Relaxed structures from a DFT study of Y on W's site at the 1/2⟨111⟩ 71° mixed dislocation in W (Im-3m)

They can include metastable forms and reference structures, such as a clean host or a free molecule. Learned potentials proposed many of the starting structures, and made any amorphous part.

The defect in the dipole's cell (W608Y), relaxed in PBEsol with the first 411 atoms held:
609
Lattice="37.532 0 -0.4553 1.2473 31.2353 0.4388 0 0 8.1959" pbc="T T T"
W 36.922 8.81 -0.157
W 25.342 1.913 -0.13
W 33.29 2.059 -0.055
W 29.279 4.149 -0.1
W 21.42 4.219 -0.142
W 37.208 4.397 -0.07
W 25.363 6.362 -0.116
W 33.159 6.452 -0.11
W 17.566 6.561 -0.118
W 29.231 8.595 -0.12
W 21.526 8.669 -0.101
W 17.797 11.057 -0.054
W 37.399 0.061 0.01
W 13.908 8.953 -0.039
W 6.756 9.249 0.12
W 10.371 11.446 0.058
W 6.653 13.708 0.131
W 2.994 11.273 0.212
W 22.564 31.059 0.244
W 3.523 6.744 0.343
W 30.574 30.956 0.372
W 3.838 2.419 0.469
W 34.691 28.949 0.456
W 7.911 0.322 0.568
W 7.907 4.784 0.565
W 15.943 0.062 0.672
W 20.04 2.066 0.737
W 11.978 2.424 0.666
W 35.546 11.012 0.735
W 27.98 1.911 0.811
W 24.043 4.155 0.781
W 31.907 4.207 0.823
W 16.131 4.413 0.751
W 27.957 6.356 0.797
W 20.171 6.474 0.792
W 35.771 6.537 0.798
W 12.288 6.76 0.789
W 24.091 8.611 0.802
W 31.803 8.641 0.783
W 16.423 8.842 0.838
W 20.313 10.959 0.836
W 35.968 2.169 0.872
W 12.826 11.303 0.92
W 16.62 13.393 0.892
W 16.709 17.959 0.935
W 9.076 9.259 1.008
W 9.16 13.718 0.997
W 12.926 15.843 0.955
W 9.161 18.182 1.005
W 5.337 20.39 1.029
W 12.977 20.359 0.983
W 1.452 22.523 1.033
W 16.852 22.491 0.982
W 9.16 22.655 1.008
W 13.052 24.835 1.013
W 5.264 24.85 1.003
W 1.271 26.945 0.972
W 17.036 26.93 1.043
W 9.16 27.111 1.008
W 5.193 29.272 0.968
W 13.122 29.267 1.047
W 5.451 11.428 1.072
W 1.678 13.475 1.123
W 5.385 15.907 1.051
W 1.591 18.018 1.079
W 21.138 28.942 1.104
W 1.912 8.925 1.174
W 25.244 30.956 1.188
W 2.36 4.516 1.311
W 6.277 6.861 1.318
W 33.258 31.059 1.315
W 2.561 0.18 1.399
W 6.558 2.53 1.437
W 37.383 29.07 1.386
W 10.575 0.283 1.526
W 14.682 2.297 1.61
W 10.719 4.663 1.593
W 22.698 1.971 1.667
W 30.627 1.967 1.747
W 26.66 4.128 1.707
W 18.784 4.309 1.671
W 34.549 4.293 1.742
W 22.768 6.404 1.702
W 30.556 6.389 1.712
W 14.949 6.658 1.708
W 26.66 8.584 1.707
W 18.968 8.748 1.732
W 34.368 8.715 1.682
W 11.452 9.096 1.848
W 15.3 11.17 1.795
W 15.421 15.735 1.838
W 7.911 11.514 1.931
W 11.654 13.638 1.864
W 7.902 15.95 1.929
W 11.69 18.141 1.892
W 15.507 20.279 1.878
W 7.886 20.421 1.924
W 4.017 22.598 1.932
W 11.729 22.629 1.912
W 15.649 24.765 1.923
W 7.863 24.883 1.917
W 3.912 27.032 1.891
W 11.777 27.084 1.933
W 7.839 29.327 1.903
W 4.376 9.074 2.019
W 4.16 13.613 1.998
W 4.102 18.114 1.963
W 15.78 29.173 1.978
W 19.877 31.177 2.043
W 0.517 11.131 2.072
W 27.909 30.916 2.146
W 0.861 6.637 2.158
W 35.952 31.177 2.249
W 5.245 0.282 2.342
W 1.129 2.289 2.257
W 5.096 4.655 2.27
W 9.261 2.533 2.429
W 13.256 0.18 2.469
W 17.369 2.176 2.541
W 9.531 6.867 2.54
W 25.342 1.913 2.602
W 29.279 4.149 2.632
W 21.42 4.219 2.59
W 13.451 4.529 2.555
W 25.363 6.362 2.616
W 33.159 6.452 2.622
W 17.566 6.561 2.614
W 29.231 8.595 2.612
W 21.526 8.669 2.631
W 36.922 8.81 2.575
W 37.399 0.061 2.742
W 33.29 2.059 2.677
W 37.208 4.397 2.662
W 13.908 8.953 2.693
W 17.797 11.057 2.678
W 14.137 13.515 2.74
W 10.371 11.446 2.79
W 10.42 15.925 2.807
W 14.206 18.062 2.78
W 6.628 18.173 2.849
W 10.435 20.409 2.82
W 6.588 22.644 2.835
W 14.294 22.57 2.815
W 2.66 24.786 2.824
W 10.456 24.877 2.831
W 6.541 27.09 2.815
W 2.529 29.18 2.769
W 10.478 29.326 2.844
W 6.756 9.249 2.852
W 2.994 11.273 2.944
W 6.653 13.708 2.863
W 2.88 15.809 2.904
W 2.798 20.323 2.869
W 14.401 27.02 2.856
W 18.451 29.062 2.905
W 22.564 31.059 2.976
W 3.523 6.744 3.075
W 30.574 30.956 3.104
W 3.838 2.419 3.201
W 34.69 28.949 3.188
W 7.911 0.322 3.3
W 7.907 4.784 3.297
W 15.943 0.062 3.404
W 11.978 2.424 3.398
W 27.98 1.911 3.543
W 20.04 2.066 3.469
W 24.043 4.155 3.513
W 16.131 4.413 3.483
W 27.957 6.356 3.529
W 20.171 6.474 3.524
W 35.771 6.537 3.53
W 12.288 6.76 3.521
W 24.091 8.611 3.534
W 31.803 8.641 3.515
W 35.546 11.012 3.467
W 35.968 2.169 3.604
W 31.907 4.207 3.555
W 16.423 8.842 3.57
W 20.313 10.959 3.568
W 16.62 13.393 3.624
W 9.076 9.259 3.741
W 12.826 11.303 3.652
W 9.16 13.718 3.729
W 12.926 15.843 3.687
W 16.709 17.959 3.667
W 9.161 18.182 3.737
W 12.977 20.359 3.715
W 16.852 22.491 3.714
W 9.16 22.655 3.74
W 13.052 24.835 3.745
W 5.264 24.85 3.735
W 1.271 26.945 3.704
W 9.16 27.111 3.74
W 5.193 29.272 3.7
W 5.451 11.428 3.804
W 5.385 15.907 3.783
W 1.591 18.018 3.811
W 5.337 20.39 3.761
W 1.452 22.523 3.765
W 17.036 26.93 3.775
W 21.138 28.942 3.835
W 13.122 29.267 3.779
W 1.912 8.925 3.906
W 1.678 13.475 3.855
W 25.244 30.956 3.92
W 2.36 4.516 4.043
W 6.277 6.861 4.05
W 33.258 31.059 4.047
W 2.561 0.18 4.131
W 37.383 29.07 4.118
W 6.558 2.53 4.169
W 10.576 0.283 4.258
W 14.682 2.297 4.342
W 10.719 4.663 4.325
W 22.698 1.971 4.399
W 26.66 4.128 4.439
W 18.784 4.309 4.403
W 22.768 6.404 4.434
W 30.556 6.389 4.444
W 14.949 6.658 4.44
W 26.66 8.584 4.439
W 34.368 8.715 4.414
W 30.627 1.967 4.479
W 34.549 4.293 4.474
W 18.968 8.748 4.464
W 15.3 11.17 4.526
W 11.452 9.096 4.58
W 11.655 13.638 4.596
W 15.421 15.735 4.57
W 11.69 18.141 4.624
W 15.507 20.279 4.61
W 11.729 22.629 4.644
W 7.863 24.883 4.649
W 3.912 27.032 4.623
W 7.839 29.327 4.635
W 7.911 11.514 4.663
W 4.16 13.613 4.73
W 7.902 15.95 4.661
W 4.102 18.114 4.695
W 7.886 20.421 4.656
W 4.017 22.598 4.664
W 15.649 24.765 4.655
W 11.777 27.084 4.665
W 15.78 29.173 4.71
W 4.376 9.074 4.751
W 0.517 11.131 4.804
W 19.877 31.177 4.775
W 0.861 6.637 4.89
W 27.908 30.916 4.878
W 1.129 2.289 4.989
W 5.096 4.655 5.002
W 35.952 31.177 4.981
W 5.245 0.282 5.074
W 13.256 0.18 5.201
W 9.261 2.533 5.161
W 25.342 1.913 5.334
W 17.369 2.176 5.273
W 21.42 4.219 5.322
W 13.451 4.529 5.287
W 25.363 6.362 5.348
W 17.566 6.561 5.346
W 9.53 6.866 5.272
W 29.231 8.595 5.344
W 36.922 8.81 5.307
W 33.29 2.059 5.409
W 29.279 4.149 5.364
W 37.207 4.397 5.394
W 33.159 6.452 5.354
W 21.526 8.669 5.363
W 13.908 8.953 5.425
W 17.797 11.057 5.41
W 37.399 0.061 5.474
W 10.371 11.446 5.522
W 14.137 13.515 5.472
W 10.42 15.925 5.539
W 14.206 18.062 5.511
W 14.294 22.57 5.547
W 6.541 27.09 5.547
W 2.529 29.18 5.501
W 6.756 9.249 5.584
W 6.653 13.708 5.595
W 2.88 15.809 5.636
W 6.628 18.173 5.581
W 2.798 20.323 5.601
W 10.435 20.409 5.552
W 6.588 22.644 5.567
W 2.66 24.786 5.556
W 10.456 24.877 5.563
W 14.401 27.02 5.588
W 18.451 29.062 5.637
W 10.478 29.326 5.576
W 2.994 11.273 5.676
W 22.564 31.059 5.708
W 3.523 6.744 5.807
W 30.574 30.956 5.836
W 3.838 2.419 5.933
W 34.69 28.949 5.92
W 7.911 0.322 6.032
W 7.907 4.784 6.029
W 15.943 0.062 6.136
W 11.978 2.424 6.13
W 20.04 2.066 6.201
W 24.043 4.155 6.245
W 16.131 4.413 6.215
W 31.803 8.641 6.246
W 35.546 11.012 6.199
W 27.98 1.911 6.275
W 35.968 2.169 6.336
W 31.907 4.207 6.287
W 27.957 6.356 6.261
W 20.171 6.474 6.256
W 35.771 6.537 6.262
W 12.288 6.76 6.253
W 24.091 8.611 6.266
W 16.423 8.842 6.302
W 20.313 10.959 6.3
W 12.826 11.303 6.384
W 16.62 13.393 6.356
W 12.926 15.843 6.419
W 16.709 17.959 6.399
W 12.977 20.359 6.447
W 16.852 22.491 6.446
W 1.271 26.945 6.436
W 5.193 29.272 6.432
W 9.076 9.26 6.472
W 5.451 11.428 6.536
W 9.16 13.718 6.46
W 5.385 15.907 6.515
W 1.591 18.018 6.543
W 9.161 18.182 6.469
W 5.337 20.39 6.493
W 1.452 22.523 6.497
W 9.16 22.655 6.472
W 13.052 24.835 6.477
W 5.264 24.85 6.467
W 17.036 26.93 6.507
W 9.16 27.111 6.472
W 13.122 29.267 6.511
W 1.912 8.925 6.638
W 1.678 13.475 6.587
W 21.138 28.942 6.567
W 25.244 30.956 6.652
W 2.36 4.516 6.775
W 6.277 6.861 6.782
W 33.258 31.059 6.779
W 2.561 0.18 6.863
W 6.558 2.53 6.901
W 37.383 29.07 6.85
W 10.575 0.283 6.99
W 22.698 1.971 7.132
W 14.682 2.297 7.074
W 18.784 4.309 7.135
W 10.719 4.663 7.057
W 34.368 8.715 7.146
W 30.627 1.967 7.211
W 26.66 4.128 7.171
W 34.549 4.293 7.206
W 22.768 6.404 7.166
W 30.556 6.389 7.176
W 14.949 6.658 7.172
W 26.66 8.584 7.171
W 18.968 8.748 7.196
W 11.452 9.096 7.312
W 15.3 11.17 7.259
W 11.654 13.638 7.328
W 15.421 15.735 7.302
W 15.507 20.279 7.342
W 7.911 11.514 7.395
W 7.902 15.95 7.393
W 4.102 18.114 7.427
W 11.69 18.141 7.356
W 7.886 20.421 7.388
W 4.017 22.598 7.396
W 11.729 22.629 7.376
W 15.649 24.765 7.387
W 7.863 24.883 7.381
W 3.912 27.032 7.355
W 11.777 27.084 7.397
W 15.78 29.173 7.442
W 7.839 29.327 7.367
W 4.376 9.074 7.483
W 0.517 11.131 7.536
W 4.16 13.613 7.462
W 19.877 31.177 7.507
W 0.861 6.637 7.622
W 27.909 30.916 7.61
W 1.129 2.289 7.721
W 5.096 4.655 7.734
W 35.952 31.177 7.713
W 5.245 0.282 7.806
W 13.256 0.18 7.933
W 9.261 2.532 7.893
W 17.369 2.176 8.005
W 13.451 4.529 8.019
W 9.531 6.866 8.004
W 14.137 13.515 8.204
W 14.206 18.062 8.244
W 2.529 29.18 8.234
W 10.42 15.925 8.271
W 6.628 18.173 8.313
W 2.798 20.323 8.333
W 10.435 20.409 8.284
W 6.588 22.644 8.299
W 14.294 22.57 8.279
W 2.66 24.786 8.288
W 10.456 24.877 8.295
W 14.401 27.02 8.32
W 6.541 27.09 8.279
W 10.478 29.326 8.308
W 2.88 15.809 8.368
W 18.451 29.062 8.369
W 33.024 10.913 -0.154
W 36.727 13.34 -0.214
W 25.384 10.827 -0.106
W 29.192 13.06 -0.135
W 21.612 13.175 -0.065
W 26.288 24.4 0.168
W 22.367 26.711 0.16
W 26.557 28.711 0.285
W 30.73 26.593 0.442
W 35.306 20.106 0.643
W 34.961 24.602 0.555
W 31.719 13.122 0.748
W 35.434 15.553 0.688
W 31.665 17.621 0.713
W 31.444 22.167 0.691
W 27.934 10.815 0.79
W 24.129 13.095 0.825
W 27.918 15.273 0.785
Y 27.909 19.735 0.783
W 20.397 15.502 0.877
W 24.161 17.595 0.853
W 20.517 20.068 0.919
W 24.368 22.145 0.868
W 20.87 24.581 1.006
W 25.096 26.586 1.123
W 29.264 28.713 1.278
W 29.546 24.403 1.403
W 33.463 26.723 1.403
W 37.809 20.226 1.523
W 33.909 22.313 1.536
W 37.582 24.701 1.46
W 34.231 13.219 1.634
W 37.921 15.684 1.569
W 34.143 17.761 1.588
W 30.484 10.845 1.685
W 22.841 10.877 1.73
W 26.658 13.051 1.709
W 30.44 15.318 1.668
W 26.64 17.473 1.739
W 30.417 19.814 1.655
W 26.74 22.048 1.728
W 19.11 13.279 1.779
W 22.892 15.393 1.759
W 19.198 17.845 1.822
W 22.984 19.936 1.803
W 19.395 22.396 1.876
W 23.532 24.48 1.924
W 19.688 26.826 1.963
W 23.838 28.819 2.048
W 27.913 26.47 2.15
W 31.985 28.823 2.245
W 36.146 26.842 2.329
W 36.432 22.428 2.415
W 32.3 24.498 2.37
W 36.727 13.341 2.518
W 32.943 15.425 2.541
W 36.629 17.896 2.471
W 32.829 19.964 2.496
W 25.384 10.826 2.625
W 33.023 10.914 2.577
W 29.193 13.058 2.598
W 25.401 15.311 2.637
W 29.173 17.51 2.596
W 29.072 22.016 2.604
W 21.612 13.175 2.666
W 17.909 15.619 2.723
W 21.679 17.721 2.708
W 25.431 19.798 2.679
W 18.022 20.182 2.768
W 21.907 22.286 2.755
W 18.254 24.679 2.831
W 26.285 24.396 2.908
W 22.366 26.711 2.891
W 26.557 28.711 3.018
W 30.729 26.592 3.176
W 34.961 24.602 3.287
W 35.434 15.553 3.421
W 35.312 20.107 3.373
W 31.455 22.171 3.429
W 27.934 10.816 3.522
W 31.72 13.119 3.483
W 27.921 15.27 3.523
W 31.668 17.616 3.451
W 24.126 13.09 3.555
W 20.398 15.502 3.609
W 24.155 17.596 3.589
W 27.905 19.727 3.567
W 24.359 22.147 3.603
W 20.515 20.069 3.652
W 20.87 24.581 3.738
W 25.093 26.589 3.855
W 29.263 28.713 4.01
W 29.551 24.394 4.132
W 33.464 26.724 4.134
W 37.582 24.701 4.192
W 37.921 15.684 4.301
W 34.147 17.763 4.319
W 37.807 20.226 4.255
W 33.914 22.312 4.268
W 30.484 10.844 4.416
W 26.656 13.05 4.439
W 34.232 13.218 4.366
W 30.438 15.321 4.398
W 30.381 19.814 4.366
W 26.74 22.001 4.437
W 22.842 10.878 4.462
W 19.11 13.279 4.511
W 22.893 15.39 4.489
W 26.653 17.506 4.453
W 22.987 19.934 4.533
W 19.197 17.844 4.554
W 19.394 22.397 4.608
W 23.531 24.483 4.656
W 19.688 26.826 4.695
W 23.838 28.818 4.781
W 27.913 26.465 4.881
W 31.985 28.823 4.977
W 36.434 22.429 5.148
W 32.299 24.499 5.104
W 36.146 26.842 5.061
W 36.63 17.895 5.204
W 32.832 19.964 5.227
W 33.023 10.915 5.31
W 29.194 13.059 5.331
W 36.727 13.34 5.25
W 32.941 15.424 5.275
W 29.173 17.515 5.312
W 29.066 22.012 5.325
W 25.384 10.826 5.358
W 21.611 13.175 5.399
W 25.397 15.303 5.368
W 21.679 17.723 5.441
W 25.436 19.795 5.395
W 17.909 15.619 5.455
W 18.023 20.182 5.501
W 21.906 22.284 5.487
W 26.284 24.389 5.636
W 18.254 24.678 5.564
W 22.365 26.711 5.624
W 26.558 28.711 5.749
W 30.733 26.597 5.906
W 34.961 24.602 6.019
W 35.308 20.107 6.105
W 31.721 13.117 6.214
W 27.915 15.27 6.243
W 35.434 15.552 6.152
W 31.67 17.622 6.173
W 27.912 19.727 6.195
W 31.453 22.17 6.152
W 27.934 10.816 6.253
W 24.127 13.093 6.286
W 20.398 15.503 6.34
W 24.157 17.589 6.311
W 24.357 22.149 6.326
W 20.511 20.068 6.384
W 20.869 24.581 6.47
W 25.097 26.584 6.585
W 29.264 28.713 6.741
W 29.549 24.401 6.859
W 37.582 24.702 6.925
W 33.463 26.723 6.867
W 37.921 15.684 7.033
W 37.807 20.226 6.987
W 33.912 22.314 7.001
W 30.484 10.845 7.149
W 34.231 13.219 7.099
W 30.434 15.329 7.129
W 34.146 17.761 7.052
W 30.386 19.816 7.083
W 22.842 10.879 7.195
W 26.657 13.049 7.173
W 19.11 13.279 7.243
W 22.891 15.391 7.223
W 26.653 17.5 7.168
W 26.735 22.007 7.159
W 19.198 17.844 7.287
W 22.99 19.933 7.264
W 19.395 22.397 7.341
W 23.53 24.483 7.39
W 19.688 26.827 7.427
W 23.839 28.818 7.513
W 27.913 26.47 7.613
W 31.985 28.824 7.71
W 32.298 24.495 7.836
W 36.146 26.841 7.793
W 36.629 17.896 7.936
W 36.432 22.428 7.88
W 32.942 15.427 8.005
W 29.186 17.483 8.025
W 32.836 19.966 7.957
W 29.067 22.058 8.033
W 25.395 15.3 8.098
W 25.4 19.795 8.105
W 17.909 15.619 8.187
W 21.682 17.721 8.173
W 18.02 20.182 8.233
W 21.911 22.286 8.22
W 18.254 24.678 8.296
